Calculated properties

RhLaGe3 (space group I4mm), (100) facet by RPBE → RPBE Ead(CO) -1.313 eV
SnSe15O32 (space group Cm) by HSE06+D3 → net magnetic moment μ 0.00 μB/atom